Computed values

WOCl4 adsorbed on Si-terminated tetragonal WSi2(112) precovered with 5.6 I per nm², 1.24 nm² cell
functional: RPBE//rev-vdW-DF2
remark: the same calculation in rev-vdW-DF2 missed its lab check on clean surfaces; the surface itself rearranges; the layer rearranges into a higher form than its reference, and a lower one may exist; the layer has a lower arrangement that the search missed; may include a further rebuilding of the surface
adsorption energy E_ads (negative = bound): 1.26 eV

WF₆ on the α-cristobalite SiO₂(101) facet with 4.9 NH₂ moieties per nm², molecularly adsorbed at 0.61 per nm²
functional: r2SCAN+rVV10 in VASP
remark: not checked against measurements; the surface is metastable, as it has a lower form
adsorption energy (negative if bound): -0.94 eV

MgCp2 adsorbed on bare monoclinic ZrO2(-111), molecularly adsorbed at 0.75 per nm²
functional: RPBE-D3//r2SCAN+rVV10
remark: not checked against measurements; partly dissociated, with a bond stretched by over 18%
adsorption energy (negative if bound): -2.02 eV

H₂ adsorbed on Ru(101̄5) precovered with 1.8 dmpd per nm², 1.69 nm² cell, dmpd: 2,4-dimethylpentadienyl
functional: RPBE//rev-vdW-DF2
remark: the same calculation in rev-vdW-DF2 missed its lab check on clean surfaces; an adsorbed state may be short-lived; it may split as it lands
adsorption energy E_ads (negative = bound): -0.31 eV

SiMe3(NHSiMe3) adsorbed on bare rutile TiO2(110), molecularly adsorbed at 0.87 per nm²
functional: RPBE-D3//r2SCAN+rVV10
remark: not checked against measurements; depends on the slab's thickness
adsorption energy (negative if bound): -1.37 eV

SiMe3(NMe2) adsorbed on bare Si(111), with adatoms and rest atoms (2×2), molecularly adsorbed at 0.65 per nm²
functional: RPBE-D3//r2SCAN+rVV10
remark: the same calculation in r2SCAN+rVV10 missed its lab check
adsorption energy (negative if bound): -1.23 eV

Cu(P(CH3)3)(acac) adsorbed on Al/Cu-terminated θ-CuAl2(101), acac: acetylacetonate
functional: rev-vdW-DF2
remark: this method missed its lab check; some starts fell apart, so it may be short-lived
adsorption energy E_ads (negative = bound): -2.69 eV
formation energy E_f with respect to solid copper and gaseous CH₄, H₂O, PH₃ and H₂: 4.33 eV

(CH₃)₂NNH₂ adsorbed on Ir(111) precovered with hexafluoroacetylacetonate at 1.9 per nm², 1.61 nm² cell, hfac: hexafluoroacetylacetonate
functional: rev-vdW-DF2
remark: this method missed its lab check on clean surfaces
adsorption energy E_ads (negative = bound): -2.20 eV

acetylacetone (enol) adsorbed on bare amorphous Al2O3, coverage 0.90 per nm², intact
functional: rev-vdW-DF2//r2SCAN+rVV10
remark: not checked against measurements; one small patch, and a learned potential made the glass; at best metastable, as a reacted form is lower in r2SCAN+rVV10
adsorption energy (negative if bound): -1.88 eV

N2O adsorbed on Rh(111) precovered with 1.9 (EtCp) per nm², 1.57 nm² cell
functional: optB88-vdW//rev-vdW-DF2
remark: the same calculation in rev-vdW-DF2 missed its lab check on clean surfaces
adsorption energy E_ads (negative = bound): -0.94 eV

SiCl₄ adsorbed on Ni/Si-terminated NiSi(111) precovered with 1.9 dmap per nm², 1.54 nm² cell, dmap: 1-dimethylamino-2-propoxide
functional: r2SCAN+rVV10//rev-vdW-DF2
remark: the same calculation in rev-vdW-DF2 missed its lab check on clean surfaces; the layer has a lower arrangement that the search missed
adsorption energy E_ads (negative = bound): -0.46 eV

CH₃CH(CH₃)OH* on PF₃-precovered Mo(110), 3.6 PF₃ nm⁻², lateral cell area: 1.12 nm²
functional: rev-vdW-DF2
remark: this method missed its lab check on clean surfaces
adsorption energy E_ads (negative = bound): -1.39 eV
coverage-induced change in adsorption energy from the clean surface (positive if weaker): -0.36 eV

Co(acac)2 adsorbed on Si-terminated CoSi2(111) precovered with 5.4 Cl per nm², 1.49 nm² cell, acac: acetylacetonate
functional: r2SCAN+rVV10//rev-vdW-DF2
remark: the same calculation in rev-vdW-DF2 missed its lab check on clean surfaces; may be bound too weakly, as this method favours another spin
adsorption energy E_ads (negative = bound): -1.85 eV

Si₃H₈/Si-terminated NbSi₂(101̄2) with an I precoverage of 5.2 nm⁻², lateral cell area: 1.53 nm²
functional: optB88-vdW//rev-vdW-DF2
remark: the same calculation in rev-vdW-DF2 missed its lab check on clean surfaces; an adsorbed state may be short-lived
adsorption energy E_ads (negative = bound): -0.69 eV

Al(C2H5)3 adsorbed on Al/Co-terminated CoAl(110) precovered with 17.6 Co per nm², 0.91 nm² cell
functional: rev-vdW-DF2
remark: this method missed its lab check on clean surfaces; an adsorbed state may be short-lived; it may split as it lands
adsorption energy E_ads (negative = bound): -2.03 eV

SiMe3Cl adsorbed on fluorinated hexagonal La2O3(0001), with 15.0 F per nm², molecularly adsorbed at 0.83 per nm²
functional: HSE06-D3//r2SCAN+rVV10
remark: not checked against measurements; one of several forms of this termination; the surface is metastable, as it has a lower form
adsorption energy (negative if bound): -0.81 eV

CH3 adsorbed on Ru/Si-terminated CsCl-type RuSi(110) precovered with 7.2 Cl per nm², 0.97 nm² cell
functional: rev-vdW-DF2
remark: this method missed its lab check on clean surfaces; the surface itself rearranges; the layer rearranges into a higher form than its reference, and a lower one may exist
adsorption energy E_ads (negative = bound): -1.78 eV
coverage-induced change in adsorption energy from the clean surface (positive if weaker): 0.05 eV

SiH₃N(CH₃)₂–ScSi(010) adsorption system (scandium/silicon surface termination, Miller indices in the c < a < b setting)
functional: rev-vdW-DF2
remark: this method missed its lab check; some starts fell apart, so it may be short-lived
adsorption energy E_ads (negative = bound): -1.72 eV
formation energy relative to CH₄(g), NH₃(g), SiH₄(g) and H₂(g): -0.10 eV

Ru(dmbd)(CO)3 adsorbed on Al-terminated RuAl(100) precovered with 6.2 CH3 per nm², 1.61 nm² cell, dmbd: 2,3-dimethylbutadiene
functional: r2SCAN+rVV10//rev-vdW-DF2
remark: the same calculation in rev-vdW-DF2 missed its lab check on clean surfaces
adsorption energy E_ads (negative = bound): -0.84 eV

CH₂NH on the Al/Cu-terminated η2-CuAl(001) surface, with a the longest and b the shortest cell axis
functional: optB88-vdW//rev-vdW-DF2
remark: the same calculation in rev-vdW-DF2 missed its lab check
adsorption energy E_ads (negative = bound): -2.29 eV
formation energy E_f with respect to gaseous CH₄, NH₃ and H₂: 0.05 eV

SiH₂Cl₂ on fluorinated MgO(111) (13.1 bridging F/nm²), molecularly adsorbed at 1.09 per nm²
functional: r2SCAN+rVV10
remark: not checked against measurements
adsorption energy (negative if bound): -0.28 eV

Al(N(CH3)2)2(iPr-amd) adsorbed on Al-terminated Ni2Al3(10-11), iPr-amd: N,N'-diisopropylacetamidinate
functional: optB88-vdW//rev-vdW-DF2
remark: the same calculation in rev-vdW-DF2 missed its lab check
adsorption energy E_ads (negative = bound): -2.61 eV
formation energy relative to Al(s), CH₄(g), NH₃(g) and H₂(g): 5.72 eV

SF₆ on suspended monolayer hexagonal BN, molecularly adsorbed at 0.74 per nm²
functional: rev-vdW-DF2//r2SCAN+rVV10
remark: not checked against measurements
adsorption energy (negative if bound): -0.19 eV

NO adsorbed on amorphous HfO2 with 6.7 F per nm², coverage 0.84 per nm², intact
functional: ωB97M-V//r2SCAN+rVV10
remark: not checked against measurements; one small patch, and a learned potential made the glass; the surface is metastable, as it has a lower form
adsorption energy (negative if bound): -0.48 eV

aniline adsorbed on diamond(111), with one H on each top C atom, molecularly adsorbed at 1.14 per nm²
functional: RPBE-D3//r2SCAN+rVV10
remark: not checked against measurements
adsorption energy (negative if bound): -0.48 eV

SiH₃N(CH₃)₂ on Si-terminated Mo₃Si(110) with a preadsorbed CO density of 3.0 × 10¹⁴ cm⁻², lateral cell area: 1.35 nm²
functional: rev-vdW-DF2
remark: this method missed its lab check on clean surfaces
adsorption energy E_ads (negative = bound): -2.30 eV
coverage-induced change in adsorption energy from the clean surface (positive if weaker): -0.03 eV

W(NtBu)2(NMe2)2 adsorbed on Ge(100)-(2×1), with one OH and one H on each dimer, and every OH on the same side of the row, molecularly adsorbed at 0.39 per nm²
functional: rev-vdW-DF2//r2SCAN+rVV10
remark: not checked against measurements
adsorption energy (negative if bound): -0.81 eV

TiI₄ coadsorbed with a pre-existing N(CH₃)₂ adlayer (3.7 per nm²) on Si-terminated C54-TiSi₂(111), lateral cell area: 1.36 nm²
functional: r2SCAN+rVV10//rev-vdW-DF2
remark: the same calculation in rev-vdW-DF2 missed its lab check on clean surfaces
adsorption energy E_ads (negative = bound): -0.92 eV

SiH3Cl adsorbed on Si-terminated MnP-type RhSi(011) (axes b < a < c) precovered with 4.4 PF3 per nm², lateral cell area: 1.58 nm²
functional: rev-vdW-DF2
remark: this method missed its lab check on clean surfaces; an adsorbed state may be short-lived
adsorption energy E_ads (negative = bound): -0.28 eV

GaN(0001) with NH₂ on three of every four top Ga atoms and NH₃ on the fourth, with adsorbed B₂H₆, molecularly adsorbed at 0.95 per nm²
functional: HSE06-D3//r2SCAN+rVV10
remark: not checked against measurements; the slab has an unscreened polarization field
adsorption energy (negative if bound): -0.27 eV

Ni(Me-amd)2 adsorbed on Al-terminated NiAl(100), Me-amd: N,N'-dimethylacetamidinate
functional: RPBE//rev-vdW-DF2
remark: the same calculation in rev-vdW-DF2 missed its lab check; some starts fell apart, so it may be short-lived
adsorption energy E_ads (negative = bound): -3.64 eV
formation energy relative to Ni(s), CH₄(g), NH₃(g) and H₂(g): 8.45 eV

ScCp3 adsorbed on Al/Sc-terminated Al3Sc(111) precovered with 2.5 (Cp) per nm², 2.03 nm² cell
functional: r2SCAN+rVV10//rev-vdW-DF2
remark: the same calculation in rev-vdW-DF2 missed its lab check on clean surfaces; the surface itself rearranges; an adsorbed state may be short-lived
adsorption energy E_ads (negative = bound): -0.93 eV
coverage-induced change in adsorption energy from the clean surface (positive if weaker): 0.55 eV